We ran a mean-field microkinetic model on optB88-vdW//rev-vdW-DF2 (worse than guessing on published processes) on thermal ALD of Rh on Rh(111) from Rh(EtCp)(chd), then HI, then H2 (doses: 10 Pa for 2 s then 100 Pa for 10 s then 100 Pa for 10 s, with 5 s purges, chd: 1,3-cyclohexadiene) (remark: this model missed its lab check; the model has no sink for the precursor's carbon, so any that stays limits growth; no growth of Rh, with solid C favoured; that may be false, as this functional puts deposition too far uphill) and found that its net growth per cycle (GPC) of Rh at 200 °C is 0.026 atoms/nm².